Calculated properties

We ran r2SCAN+rVV10 shifted to the HSE06 gap on Ca2MgSbAs [Cmc21] and found that its refractive index along the a axis at 589 nm is 3.39, its refractive index at 589 nm for light polarized along b is 3.63 and its real part of the refractive index for E ∥ c at 589 nm is 3.55. We ran r2SCAN+U+rVV10 shifted to the HSE06 gap on MnCu₂K₂Cl₆ [C2/m] and found that its refractive index (589 nm, 11° from c) is 1.79, its refractive index at 589 nm for light polarized along b is 1.82 and its refractive index for 589 nm light polarised at an angle of 20° to the a-axis is 1.84. We ran r2SCAN shifted to the HSE06 gap on Tc₂CuTlO₈ [C2/m] and found that its refractive index (589 nm, 24° from c) is 2.84, its refractive index for 589 nm light polarised at an angle of 16° to the a-axis is 3.51 and its refractive index at 589 nm for light polarized along b is 3.82. We ran r2SCAN+rVV10 shifted to the HSE06 gap on C₆H₁₀N₈O₅ [P1̄] and found that its principal refractive index at 589 nm (axis close to the bc-plane normal) is 1.48, its refractive index (589 nm, 14° from c) is 1.86 and its principal refractive index at 589 nm (18° from b) is 1.89. We ran r2SCAN shifted to the HSE06 gap on ZnBiRbO₃ [P2₁/m] and found that its refractive index for 589 nm light polarised at an angle of 32° to the a-axis is 1.87, its refractive index (589 nm, 39° from c) is 2.03 and its refractive index at 589 nm for light polarized along b is 2.07. When AgGaGe2Se6 [Cc] is calculated with r2SCAN+rVV10 shifted to the HSE06 gap, the refractive index for 589 nm light polarised at an angle of 47° to the a-axis is 2.83, the refractive index (589 nm, 31° from c) is 2.90 and the refractive index at 589 nm for light polarized along b is 2.91. When NpAgTlCl₆ [P3̄1c] is calculated with r2SCAN+rVV10 shifted to the HSE06 gap, the refractive index for 589 nm light polarised normal to the c axis is 1.95 and the real part of the refractive index for E ∥ c at 589 nm is 1.93. We ran r2SCAN+rVV10 shifted to the HSE06 gap on PaYLiSe₄ [Imma] and found that its refractive index along the a axis at 589 nm is 2.46, its refractive index at 589 nm for light polarized along b is 2.49 and its real part of the refractive index for E ∥ c at 589 nm is 2.48. We ran r2SCAN shifted to the HSE06 gap on ZrAgNaSe₃ [P2₁/m] and found that its refractive index (589 nm, 37° from c) is 3.12, its refractive index for 589 nm light polarised at an angle of 52° to the a-axis is 3.38 and its refractive index at 589 nm for light polarized along b is 3.74. We ran r2SCAN shifted to the HSE06 gap on orthorhombic MgCsH₃ and found that its refractive index along the a axis at 589 nm is 1.82, its refractive index at 589 nm for light polarized along b is 1.84 and its real part of the refractive index for E ∥ c at 589 nm is 1.82. We ran r2SCAN shifted to the HSE06 gap on Ba3Ca(CN2)N2 [Pnma] and found that its refractive index along the a axis at 589 nm is 2.54, its refractive index at 589 nm for light polarized along b is 2.40 and its real part of the refractive index for E ∥ c at 589 nm is 2.41. When AgFrGeO₃ [C2/m] is calculated with r2SCAN shifted to the HSE06 gap, the refractive index for 589 nm light polarised at an angle of 19° to the a-axis is 1.73, the refractive index (589 nm, 12° from c) is 1.81 and the refractive index at 589 nm for light polarized along b is 1.86. When Na₃LaMn₃O₁₅As₃ [P6₃/m] is calculated with r2SCAN+U shifted to the HSE06 gap, the refractive index for 589 nm light polarised normal to the c axis is 1.84 and the real part of the refractive index for E ∥ c at 589 nm is 1.94. We ran r2SCAN shifted to the HSE06 gap on M'-type TaYO₄ and found that its refractive index (589 nm, 15° from c) is 2.02, its refractive index at 589 nm for light polarized along b is 2.05 and its refractive index for 589 nm light polarised at an angle of 22° to the a-axis is 2.14. When C₁₄H₁₂MnN₂O₆ [P2₁/c] is calculated with r2SCAN+rVV10 shifted to the HSE06 gap, the refractive index (589 nm, 17° from c) is 1.55, the refractive index at 589 nm for light polarized along b is 1.90 and the refractive index for 589 nm light polarised at an angle of 17° to the a-axis is 2.36. We ran r2SCAN+rVV10 shifted to the HSE06 gap on CdBr [C2/m] and found that its n(589 nm) nearly ⊥ ab is 2.28, its refractive index at 589 nm for light polarized along b is 2.34 and its refractive index for 589 nm light polarised at an angle of 7° to the a-axis is 2.69.